First-principles data

Within LAK on r2SCAN geometries, an O atom (bonded to 3 Ga; 3.04 Å from the defect) at interstitial H (charge -1; as a hydroxyl; nearest metals Ga at 2.3 Å, Ga at 2.6 Å, Ga at 2.7 Å, Zn at 3.0 Å and Ga at 3.2 Å) in amorphous gallium-zinc oxide (5:1 Ga:Zn) (remark: such values missed their lab check; a learned potential made the glass; metals trap two of the electrons; includes a lasting rearrangement of the glass; the sign means little, as η is near 1) is found to have an oxygen-17 quadrupolar coupling C_Q of -3.84 MHz.
gaseous PS (name: phosphorus monosulfide) was studied in binary-encounter-Bethe (BEB) theory on Hartree-Fock orbitals with an ωB97M-V threshold (remark: this method missed its lab check), where its total electron-impact ionization cross section at the peak equals 7.27 Å².
Within RPBE, a single Nb adatom at a type-A step edge (square microfacet) of Pd(111) (remark: the same calculation in r2SCAN+rVV10 missed its lab check on barriers; the adatom is metastable, as it's lower once it enters or rearranges the surface; the program warned about an electronic state; the slab's magnetism may be an artefact) is found to have an activation energy for adatom hopping on the upper terrace of 0.103 eV, a diffusion barrier for hopping along the lower step edge of 0.762 eV, an Ehrlich–Schwoebel barrier for hopping (step-descent saddle energy minus terrace saddle energy) of 1.457 eV, an activation energy for step descent via the exchange mechanism, starting at the upper edge of 0.281 eV and an E_ES (exchange), descent saddle relative to terrace saddle of 0.178 eV.
Within rev-vdW-DF2, the band of the symmetric O-C stretch of CH bonded to two O (mixed with the bend of CH bonded to two O; one mode per cell) at the reacting site after the step O-HfCl3* + HCOOH → O-HfCl2(O2CH)* + HCl (earlier: HfCl4 binds at O-H and loses Cl as HCl) on Q³ α-cristobalite SiO2(101) surface (4.9 SiOH nm⁻²) (cell covering 1.6 square nanometres) (remark: not checked against measurements; the product may have lower forms) is found to have an IR intensity per cell with the field normal to the surface of 20 km/mol.
The reaction Zn-O + NH3 → Zn-NH2 + H-O of one molecule with one Zn-O bond in amorphous phase of Zn2SiO4 (one representative 1.94 Å bond, the attacked zinc having 4 O neighbours and the leaving O having 1 Si and 2 Zn neighbours at 106° and 113° from the bond, pre-reaction complex) was studied in r2SCAN+rVV10 (remark: a learned potential made the glass; other bonds change too), where its internuclear distance r between the attacked zinc and the leaving oxygen equals 1.92 Å, its Zn–N_mol distance at the attacked Zn equals 2.85 Å, its interatomic distance between the reacting molecule's N and the migrating H equals 1.02 Å and its distance of the transferred hydrogen atom from the leaving oxygen atom equals 2.72 Å.
Within r2SCAN+rVV10 with HSE06 band edges, Rh on Al's site in GaAlSb2 (P-4m2) (an ordered alloy) (remark: spin-orbit coupling matters here, and is left out; less sure for a partly filled d or f shell; a charge may not be stable) is found to have an E(1−/2−) - E_VBM of 1.08 eV and an E_CBM - E(1−/2−) of 0.01 eV.
Within RPBE, NiGe (nickel germanide) (Pnma) (MnP-type, b < a < c, uniaxial tension along [010], all other stress components relaxed) (remark: the same calculation in r2SCAN missed its lab check) is found to have an ideal tensile strength σ_ideal at the first Cauchy stress maximum of 12.3 GPa.
an O vacancy holding one H in amorphous In-Y oxide (In:Y = 5:1) was studied in DD-PBE0 (remark: a learned potential made the glass; not checked against measurements; in r2SCAN it would probably ionise first at some sites), where its std. dev. over sites of the lowest single-hop barrier, H from metal to hydroxyl, charge +1 equals 0.39 eV and its lowest single-hop barrier, standard deviation over sites (q = +1, H moves among the metals) equals 0.74 eV.
Within DFT (r2SCAN), the silicon-silicon pair (Si_Ge–Si_Ge) in quartz-type germania (charge 0, C1 symmetry, local vibrational mode: the 9th highest of 16, in a phonon gap) (remark: its lab check passed, but had no case like this) is found to have a Δω_harm (²⁸Si → ³⁰Si, both defect Si atoms) of -8.2 1/cm and a Δω_harm (¹⁶O → ¹⁸O at an O site 1.63 Å from the defect Si) of -7.8 1/cm.
Within RPBE//rev-vdW-DF2, the reaction Ru(C6H6)(chd)(g) + Al(CH3)3(g) → RuAl(s) + 37/18 C6H6(g) + 8/3 CH4(g) (chd: 1,3-cyclohexadiene) (remark: this method missed its lab check, putting depositions too far uphill) is found to have an electronic reaction energy ΔE_r of -4.32 eV, a reaction Gibbs energy at 200 °C with all gaseous species at partial pressures of 1 bar of -5.76 eV, a reaction Gibbs energy at 300 °C with all gaseous species at partial pressures of 1 bar of -6.05 eV and a reaction Gibbs energy at 400 °C with all gaseous species at partial pressures of 1 bar of -6.34 eV.
Within CCSD(T)//ωB97X-D3(BJ), dissociative electron capture by gaseous WOF4(AsH3) to give WOF3(AsH3)⁻ and atomic fluorine (remark: not checked against measurements; some of this molecule's thresholds have a large triples correction; a ground state's spin is unsure) is found to have a 0 K thermochemical threshold energy of 3.86 eV.
Within transition-state theory on r2SCAN+rVV10, the etch step (*Ge)GeH2(OH) + HF(g) + H2O(g) → *GeH + GeH2F(OH)(g) + H2O(g) (HF breaking the last Ge-Ge back bond, with H2O as the proton's relay) on (111)-oriented germanium in which every top surface atom carries one H atom (computational cell spanning 1.25 nm² in the surface plane) (remark: this method missed its lab check on barriers) is found to have a log10 of the rate constant in s⁻¹ for passage from the adsorbed state through the TS at 25 °C of -15.1, a log10 of the rate constant in s⁻¹ for passage from the adsorbed state through the TS at 250 °C of -3.6 and a log10 of the rate constant in s⁻¹ for passage from the adsorbed state through the TS at 600 °C of 2.5.